formula, space group, case, method, result
Zr6RuSe2, P-62m, -, PET-OMat-S (machine-learned potential), bulk modulus B0 114 GPa
InSbSe, Pm, -, r2SCAN+D3(BJ), directionally averaged hole effective mass (harmonic mean) 0.857 mₑ
Tl4HgS2, P-1, -, HISS+SOC, theoretical bandgap energy 0.62 eV
CuCo2Ta, Fm-3m, "point defect Mn_{Ta}, 1/8 substitution", DFT-LDA, mean density of states in a window of roughly ±0.4 eV centred on EF 0.668 states/eV per atom; spin polarization P close to the Fermi level 9.71 %; total spin magnetic moment of the cell 3.115 Bohr magnetons; maximum local spin moment 2.550 Bohr magnetons
NiMoTi2, P4/mmm, "(110) slab, d_slab = 8.7 Å", HSE06 hybrid DFT, work function 4.20 eV
Sr2PoS, P4/mmm, -, RPA@r2SCAN, ΔE_mix vs. Fm-3m SrPo and Fm-3m SrS 147.2 meV atom⁻¹
Sc2PBi, P6_3/mmc, "point defect Sb_{Bi}, 1/8 substitution", r2SCAN+rVV10, mean density of states in a window of roughly ±0.4 eV centred on EF 0.414 states/eV per atom
PtTa2S2Se4, C2/m, -, r2SCAN-L, mean density of states in a window of roughly ±0.2 eV centred on EF 0.148 states/eV per atom